Simulation summary

- GeSi3O8 (#5), Ge_Si^0 center (site 2 of 2), calculated in a cell of 24 atoms: DFT (PBEsol) mean outward NN displacement Δr around the defect 0.115 Å, maximum host-atom displacement 0.152 Å
- AlInPAs (#156), Si_Al center (site 1 of 3), site fraction 1/9: r2SCAN meta-GGA energy of substitution 2.04 eV
- GeIn2Te4, nanosheet: DFT (PBEsol) D(E) averaged from about 0.4 eV below to about 0.4 eV above EF 0.301 states/eV per atom
- indium gallium aluminum arsenide (InGa2Al2As5) (#160), (11-20) surface plane, t_film = 6.1 Å: DFT (PBEsol) nearest-neighbor distance averaged over all atoms 2.471 Å, film thickness measured between the outermost atomic centers 4.874 Å, minimum interatomic distance 2.433 Å
- Hg3CdSe2Te2 (#35): DFT-LDA theoretical electronic gap between occupied and empty levels 0.000 eV
- Nb3Se2S4 (#1): PBE+D3(BJ) ΔEf -1.06 eV per atom
- In, (001)-cut slab, thickness ≈ 9 Å, Ga substituted for the outermost In: DFT (PBE) (remark: doubtful) D(E) averaged from about 0.2 eV below to about 0.2 eV above EF 0.385 states/eV per atom
- In2GaAlSb4 (P-4m2), Mg substituting for Ga, 1 in 4: PET-OMAD-S (machine-learned potential) energy of substitution 0.10 eV
- ruthenium palladium germanide (RuPdGe2) (#4), (100) surface plane, t_film = 14.5 Å: DFT (PBEsol) electron work function 4.47 eV
- titanium aluminum carbide (TiAlC2) (#166), (10-10) surface plane, t_film = 5.3 Å: DFT (PBE) D(E) averaged from about 0.2 eV below to about 0.2 eV above EF 0.402 states/eV per atom
- tin germanide (SnGe2) (#164), (10-11) surface plane, slab thickness 7.0 Å, H-passivated: DFT (PBE) electron work function 4.29 eV
- AuCuIn (Cmcm): DFT (PBE) lattice constant a 3.261 Å, unit cell dimension b 14.35 Å, lattice constant c 4.517 Å, crystallographic density Dx 11.80 g/cm³, nearest-neighbor distance averaged over all atoms 2.765 Å, minimum interatomic distance 2.755 Å
- Cd2SeS (#31), (100) surface plane, t_film = 8.6 Å: AM05 specific surface energy 0.36 J m⁻²
- indium gallium selenide (InGaSe2) (#164), nanosheet, thickness of 2 layers: HSE06@PBE theoretical band-gap energy 1.72 eV
- tantalum niobium vanadium oxide (TaNb2VO10) (#81), neutral vanadium-on-Nb antisite, 28-atom host supercell, chemical potentials taken from the elemental phases: DFT (PBE) (remark: doubtful: it includes the strain energy of another functional's geometry) formation energy 1.58 eV
- MoGeSi (#107): DFT (PBEsol) mean atomic volume 14.0 Å³ per atom
- AlGa3As3Sb (#25), Si_As center (site 1 of 3), site fraction 1/12: r2SCAN+D4 (remark: doubtful: it includes the strain energy of another functional's geometry) energy of substitution 1.66 eV
- TaCu3SeS3 (#160): r2SCAN+rVV10 (remark: doubtful: it includes the strain energy of another functional's geometry) ΔEf -0.71 eV per atom
- L12 FePd3 (#221), (111) surface plane, t_film = 8.8 Å: DFT (PBE) net magnetization 1.04 Bohr magnetons per atom
- WC-type NbN, (11-20) surface plane, t_film = 8.8 Å: rev-vdW-DF2 theoretical band-gap energy 0.00 eV; vs experiment: bulk NbN (δ, cubic, Fm-3m): band gap 0 eV (a metal, no gap)
- KI, (001) film, about 10 Å thick: DFT (PBEsol) EA 1.70 eV
- rutile VO2, (100) surface plane, t_film = 4.6 Å: DFT-LDA net magnetization 0.33 Bohr magnetons per atom
- WNb3S4Te4 (#160): PBE+D3(BJ) ΔEf -0.71 eV per atom
- tantalum germanide (TaGe2) (#153), Ge_Ta^0 center, calculated in a cell of 27 atoms: DFT (PBE) mean outward NN displacement Δr around the defect 0.046 Å, maximum host-atom displacement 0.210 Å
- indium gallium antimonide (In2GaSb3) (#156), (11-20) surface plane, t_film = 6.8 Å: AM05 theoretical lowest direct bandgap 0.634 eV
- GeSiO4 (#65), (100) surface plane, t_film = 12.1 Å: DFT (PBEsol) EA 5.23 eV
- Mo3Ag2 (C2/m): PET-OMAD-S (machine-learned potential) polycrystalline shear modulus in the Voigt-Reuss-Hill approximation 49.18 GPa, VRH-averaged elastic modulus E 136.9 GPa, ν (Hill average) 0.392, polycrystalline longitudinal elastic wave velocity vl 5.081 km/s, transverse acoustic velocity vT in polycrystalline form 2.145 km/s, elastic Debye temperature θD 288.7 K
- alpha-TiO, (100) surface plane, t_film = 5.3 Å: rev-vdW-DF2 (remark: doubtful: it includes the strain energy of another functional's geometry) specific surface energy 2.59 J m⁻²
- Zr2CS MAX phase, (11-20) surface plane, t_film = 3.4 Å: r2SCAN+rVV10 D(E) averaged from about 0.2 eV below to about 0.2 eV above EF 0.593 states/eV per atom
- rubidium magnesium scandium arsenide (RbMg4ScAs4) (#10), Sc_Mg^0 center (7-fold site), 30-atom host supercell, chemical potentials taken from the elemental phases: DFT (PBEsol) formation energy -0.50 eV
- B3PN2 (#36): GFN1-xTB (tight binding) direction-averaged hole mass mh (harmonic mean) 0.910 m₀, polycrystalline shear modulus in the Voigt-Reuss-Hill approximation 239.3 GPa, VRH-averaged elastic modulus E 556.9 GPa, frequency of the highest optical mode at Γ in the computed cell 970.9 cm^-1, enthalpy of mixing ΔH_mix from the P63mc end members BN and BP 327.8 meV atom⁻¹, ν (Hill average) 0.163
- indium gallium sulfide (InGaS3) (#155), (10-10) surface plane, t_film = 3.7 Å: vdW-DF-cx valence band maximum below the vacuum level 6.14 eV